Simulation summary

According to DFT-r2SCAN, monoclinic KLiMo4Nd2O16 (C2/c, monoclinic) has a number of 3p electrons per potassium atom in filled states of 6.0, a mean energy of the filled potassium 3p states measured from the valence band edge of -10.41 eV, a number of 5d electrons per neodymium atom in filled states of 1.1, a mean energy of the filled neodymium 5d states measured from the valence band edge of -3.02 eV, a number of 4d electrons per molybdenum atom in filled states of 3.4 and a mean energy of the filled molybdenum 4d states measured from the valence band edge of -3.82 eV.